Simulation summary

Ca1 Cl1 S1 Tl1 (No. 160), 2D sheet, 1 monolayer; rev-vdW-DF2; m_e*: 0.98 m0
Al2 As1 Cu1 Se2 (No. 119); DFT-PBEsol; m_e*: 0.13 m0
Br6 Ca1 Sn2 (No. 12); hybrid DFT (HSE06); m_e*: 0.51 m0
Ba8 Ca1 Se3 Te6 (No. 157); rev-vdW-DF2; m_e*: 0.33 m0
Ca1 O3 (No. 41); r²SCAN+D4; m_e*: 1.39 m0
Bi2 F1 In1 O4 (No. 12); vdW-DF-cx; m_e*: 0.49 m0
MgPSe3 (R-3); r²SCAN+D3(BJ) (remark: doubtful: two programs disagree under rVV10); m_e*: 0.62 m0
K1 Na1 O6 Ru2 (No. 15); hybrid DFT (HSE06) (remark: not the ground state; doubtful); m_e*: 3.99 m0
Bi1 Ge1 Te3 (No. 162), 2D sheet, 4L; DFT (LDA); m_e*: 0.08 m0
Au4 Cs6 K1 P4 Rb1 (No. 8); LAK; m_e*: 0.45 m0
Mo1 N3 Y1 (No. 11); optB86b-vdW; m_e*: 0.86 m0
I6 K1 Rb2 Tl3 (No. 12); WC; m_e*: 0.41 m0
NaHCl2 (Pnnm); DFT (r2SCAN); m_e*: 0.42 m0
Au2 Br8 Cl4 Cu2 K1 Rb3 (No. 115); DFT (r2SCAN); m_e*: 0.23 m0
2H-MoSSe, 2D sheet, 2L; SCAN; m_e*: 0.47 m0
Al1 In1 Se2 (No. 62); hybrid DFT (HSE06); m_e*: 0.28 m0